compound	case	functional	remark	average bond length in cation layer 1 from the positive polar surface [angstrom]	average bond length in cation layer 2 from the positive polar surface [angstrom]	average bond length in cation layer 3 from the positive polar surface [angstrom]	average bond length in cation layer 4 from the positive polar surface [angstrom]	average bond length in cation layer 5 from the positive polar surface [angstrom]	average bond length in cation layer 6 from the positive polar surface [angstrom]
a free-standing (001) film of 6 cation layers cut from polar orthorhombic (Pca21) ZrO2	polar axis c, at -1.5% biaxial strain, bare, faces named by its polarization as cut	r²SCAN+rVV10	not checked against measurements; the film left that phase as it relaxed, and what it became depends on the search	2.054	2.115	2.136	2.136	2.115	2.054
free-standing (111) slab of polar orthorhombic (Pca21) HfO2 with 8 cation layers	top and bottom surfaces each losing 4 O per 45 Å² cell and gaining 2 F per O lost, polar direction c	r²SCAN+rVV10	not checked against measurements	2.082	2.126	2.124	2.124	2.123	2.124